DFT results

Calculations on the (201) face of Hf$_2$NbSi$_2$ (P4/mbm, no. 127) with r2SCAN meta-GGA yield a work function φ of 4.3 eV.

With HSE06 hybrid DFT, we obtain for InGa2N3 (Cmc21) a formation energy of -0.3 eV/atom.

With G₀W₀@r²SCAN (with r²SCAN's spin-orbit coupling added), we obtain for Cd$_4$TeSe$_3$ (I$\bar{4}$2m, no. 121) a calculated lowest direct energy gap at the G0W0 level including spin–orbit interaction of 1.50 eV and a calculated energy difference between the lowest direct and fundamental quasiparticle gaps (G₀W₀ including spin–orbit coupling) of 0.00 eV.

With RPBE, we obtain for the (01$\bar{1}$8) face of Ti$_4$C$_3$O (R$\bar{3}$m, no. 166) a RPBE molecular adsorption energy of N$_2$ of -0.20 eV.

With r²SCAN+rVV10, we obtain for LiAlGeTe4 (I-4) a calculated bandgap energy of 0.9 eV.

With r2SCAN meta-GGA, we obtain for FeIr$_5$ (C2/m, no. 12) a net magnetization of 0.0 μ_B/atom.

Calculations on a dilute Pd solute in Hf$_5$Si$_4$ (P4$_1$2$_1$2, no. 92) with r2SCAN meta-GGA yield a dissolution energy of palladium of -0.17 eV, a solution energy of Pd referenced to its chemical potential at saturation of 1.06 eV and a Pd-induced volume change per dopant atom of -6.8 Å^3.

With r2SCAN meta-GGA, we obtain for the (11$\bar{2}$2) face of C40 TaSi$_2$ a surface energy of 2.3 J/m^2.

Calculations on the (310) face of anti-Th3P4-type Y$_4$Sb$_3$ with r2SCAN meta-GGA yield a surface energy of 0.9 J/m^2.

Calculations on CaCu$_3$Co$_4$O$_{12}$ (Im$\bar{3}$, no. 204) with r2SCAN meta-GGA yield a density of 6.21 g/cm^3, an E$_{hull}$ (compound itself excluded from the hull) of 12 meV per atom, a cohesive energy per atom of 4.60 eV/atom and a density of states at the Fermi level of 0.48 per eV per atom.

Calculations on La$_{12}$MgNi$_6$ (Im$\bar{3}$, no. 204) with r²SCAN+rVV10 yield a net magnetization of 0.0 μ_B/atom.

Calculations on In2TeS2 (I41md) with HSEsol yield a volume per atom of 31 Å³/atom.

Calculations on As$_5$Se$_8$ (F$\bar{4}$3m, no. 216) with r²SCAN+rVV10 yield a formation energy of 0.0 eV/atom.

With the study of doping limits (r²SCAN, against HSE06's band edges), we obtain for GaSi$_3$C$_3$N (Pm, no. 6) an n-type pinning energy below the CBM of 0.86 eV and a p-type Fermi level limit above E$_v$ of 1.59 eV.

Calculations on beryllium on the silicon site in zinc-blende SiC with the study of a defect (r²SCAN, along one configuration coordinate) yield a full width at half height of the defect luminescence band at 300 K of 0.34 eV and a Huang-Rhys factor of the defect of 5.4.

Calculations on Ba4H6O (P63mc) with r²SCAN+U ΔSCF, scaled to measurement yield an estimated E$_{abs}$ (Ce³⁺, lowest 4f→5d) of 2.44 eV.

With r2SCAN meta-GGA, we obtain for MgPd$_8$Sb$_2$ (P4/mmm, no. 123) a density of 10.07 g/cm^3, an E$_{hull}$ (compound itself excluded from the hull) of 173 meV per atom, a cohesive energy per atom of 3.91 eV/atom and a density of states at the Fermi level of 0.31 per eV per atom.

Calculations on aragonite-type LaBO$_3$ with an optimally tuned hybrid (PBE-based, with a spin-orbit correction) yield an offset of the lowest direct gap above the band gap, calculated with the optimally tuned hybrid of 0.02 eV.

Calculations on Ruddlesden-Popper Sr$_2$HfO$_4$ with r2SCAN meta-GGA yield a volume per atom of 15 Å³/atom.

Calculations on TmV$_3$O$_9$ (C2/c, no. 15) with HSE06 hybrid DFT (remark: 4f levels left out) yield a calculated bandgap energy of 4.3 eV.

With HSE06 hybrid DFT, we obtain for InSiTe$_3$ (P$\bar{3}$1m, no. 162) a HSE06 band gap of the free-standing monolayer of 1.45 eV.

With r2SCAN meta-GGA, we obtain for Cu$_8$HfTi$_{15}$O$_{40}$ (P1, no. 1) a volume per atom of 11 Å³/atom.

Calculations on Ti2Co5BeB2 (P4/mbm) with r2SCAN meta-GGA yield a ΔE for the lowest-energy site swap of two unlike atoms of 1.37 eV.

Calculations on rock-salt YBi (Fm-3m) with DFT (PBEsol) yield a shear modulus of 33 GPa and a Young's modulus of 84 GPa.